First-principles data

DFT (PBEsol) predicts that a neutral I interstitial in Ca2AgO6I (R3) (30-atom cell) has a maximum host-atom displacement Δr_max of 1.516 Å. DFT (r2SCAN) predicts that a neutral H interstitial in Ta4Al5 (I4/mmm) (27-atom cell) has a maximum host-atom displacement Δr_max of 0.053 Å. hybrid DFT (HSE06) predicts that a neutral O vacancy defect (site 4 of 9) in monoclinic Y4Al2O9 (P2_1/c, no. 14) (60-atom supercell) has a maximum host-atom displacement Δr_max of 0.182 Å. r²SCAN+D3(BJ) gives the neutral Li interstitial in trigonal Hf3TiSSe7 (P3m1, no. 156) (36-atom supercell) a maximum host-atom displacement Δr_max of 0.139 Å. DFT (r2SCAN) predicts that the neutral O interstitial in hexagonal Ti5Si3N (P6_3/mcm, no. 193) (36-atom supercell) has a maximum host-atom displacement Δr_max of 0.482 Å. DFT (r2SCAN) gives a neutral O interstitial in CrPd3 (Fmmm) (32-atom cell) a maximum host-atom displacement Δr_max of 0.258 Å. hybrid DFT (HSE06) gives a neutral P interstitial in SrGeP2O8 (C2/c) (48-atom cell) a maximum host-atom displacement Δr_max of 1.301 Å. DFT (r2SCAN) predicts that neutral interstitial N in tetragonal Sc2ZrGaN (P4/mmm, no. 123) (40-atom supercell) has a maximum host-atom displacement Δr_max of 0.192 Å. DFT (PBEsol) gives the neutral O interstitial in skutterudite EuFe4Sb12 (34-atom supercell) (remark: not the ground state) a maximum host-atom displacement Δr_max of 0.303 Å. r²SCAN+D3(BJ) gives neutral interstitial As in rhombohedral As10Te3 (R-3m, no. 166) (52-atom supercell) a maximum host-atom displacement Δr_max of 0.522 Å. DFT (PBEsol) gives neutral interstitial Se in rhombohedral Cd5Hg3S4Se4 (R3m, no. 160) (48-atom supercell) a maximum host-atom displacement Δr_max of 1.028 Å. DFT (r2SCAN) gives a neutral vanadium vacancy defect (site 2 of 7) in orthorhombic V13Pd3 (Amm2, no. 38) (32-atom supercell) a maximum host-atom displacement Δr_max of 0.086 Å. DFT (r2SCAN) predicts that the neutral Li interstitial in rhombohedral In6GaAlP8 (R3m, no. 160) (48-atom supercell) has a maximum host-atom displacement Δr_max of 0.095 Å. DFT (r2SCAN) predicts that a neutral In interstitial in Na3AuIn2 (Fd-3m) (24-atom cell) has a maximum host-atom displacement Δr_max of 0.202 Å. DFT (r2SCAN) predicts that the neutral H interstitial in cubic PtPdNi4 (F-43m, no. 216) (24-atom supercell) has a maximum host-atom displacement Δr_max of 0.100 Å. DFT (r2SCAN) predicts that the neutral H interstitial in tetragonal K2MgCl2I2 (I4/mmm, no. 139) (35-atom supercell) has a maximum host-atom displacement Δr_max of 0.076 Å. DFT (r2SCAN) predicts that the neutral H interstitial in triclinic LaAu10Ag2 (P-1, no. 2) (26-atom supercell) has a maximum host-atom displacement Δr_max of 0.158 Å. DFT (r2SCAN) gives the neutral N interstitial in tetragonal LaPd4P2 (P4_2/mnm, no. 136) (28-atom supercell) a maximum host-atom displacement Δr_max of 0.318 Å. r²SCAN+D3(BJ) predicts that a neutral F interstitial in TaSn2SSe5 (Cm) (27-atom cell) has a maximum host-atom displacement Δr_max of 1.752 Å. DFT (PBEsol) gives the neutral H interstitial in hexagonal IrCo6Ni (P-6m2, no. 187) (24-atom supercell) a maximum host-atom displacement Δr_max of 0.043 Å. DFT (r2SCAN) gives the neutral O interstitial in tetragonal Ca2Ag3Ga4Al (P-4m2, no. 115) (30-atom supercell) a maximum host-atom displacement Δr_max of 0.345 Å. DFT (r2SCAN) predicts that a neutral Y vacancy defect in tetragonal YMo2Si2C (P4/mmm, no. 123) (48-atom supercell) has a maximum host-atom displacement Δr_max of 0.024 Å. r²SCAN+D3(BJ) predicts that the neutral H interstitial in trigonal ordered PtS0.5Se1.5 (P3m1, no. 156) (24-atom supercell) has a maximum host-atom displacement Δr_max of 0.466 Å. DFT (r2SCAN) predicts that the neutral H interstitial in wurtzite CdTe (P6_3mc, no. 186) (36-atom supercell) has a maximum host-atom displacement Δr_max of 0.569 Å. DFT (r2SCAN) predicts that a neutral H interstitial in Hf5Sb3 (Fmmm) (32-atom cell) has a maximum host-atom displacement Δr_max of 0.073 Å. DFT (r2SCAN) gives the neutral Li interstitial in rhombohedral BaZrP2 (R-3m, no. 166) (28-atom supercell) a maximum host-atom displacement Δr_max of 0.194 Å. DFT (r2SCAN) predicts that the neutral Li interstitial in triclinic Pb7S2Se3Te2 (P-1, no. 2) (28-atom supercell) has a maximum host-atom displacement Δr_max of 0.376 Å. DFT (r2SCAN) predicts that neutral interstitial O in tetragonal AgBiW2O8 (I-4, no. 82) (24-atom supercell) has a maximum host-atom displacement Δr_max of 1.228 Å. DFT (r2SCAN) gives a neutral Zn-on-Co antisite defect (site 2 of 3) in orthorhombic Y4Co3Zn (Pmm2, no. 25) (32-atom supercell) a maximum host-atom displacement Δr_max of 0.084 Å. DFT (r2SCAN) predicts that a neutral In vacancy defect (next to 3 N) in trigonal In3Al3N2As4 (P3m1, no. 156) (36-atom supercell) has a maximum host-atom displacement Δr_max of 0.528 Å. DFT (r2SCAN) gives a neutral Au vacancy in Ni4AuGa3 (P4/mmm) (32-atom cell) a maximum host-atom displacement Δr_max of 0.107 Å. DFT (PBEsol) predicts that a neutral N interstitial in Cr7Se8 (C2/m) (30-atom cell) has a maximum host-atom displacement Δr_max of 0.601 Å.